Calculated properties

1. hydroxylated α-cristobalite SiO₂(101) (single silanols, 4.9 OH/nm²), reaction O-SiHCl2* + N2O → O-SiCl2(OH)* + N2 (oxidant's insertion; following O-H* + SiHCl3 → O-SiHCl2* + HCl; the grafted Si is bonded to one O of the surface), simulation box cross-sectional area: 1.63 nm2: transition-state theory on HSE06-D3(BJ)//r²SCAN+rVV10 with a ωB97M-V cluster correction (remark: not checked against measurements) log10 of the gas-surface reaction rate per available site (s⁻¹) at a reactant partial pressure of 1 Torr and 100 °C -20.8, log10 of the gas-surface reaction rate per available site (s⁻¹) at a reactant partial pressure of 1 Torr and 200 °C -15.7, log10 of the gas-surface reaction rate per available site (s⁻¹) at a reactant partial pressure of 1 Torr and 300 °C -12.3, log10 of the gas-surface reaction rate per available site (s⁻¹) at a reactant partial pressure of 1 Torr and 400 °C -10.0, log10 of the rate constant (s⁻¹) for reaction from the adsorbed state at 100 °C -14.3, log10 of the rate constant (s⁻¹) for reaction from the adsorbed state at 200 °C -8.7